Cs2HgGeS4 (C2); LAK; hole mass (harmonic mean over directions): 2.963 m_e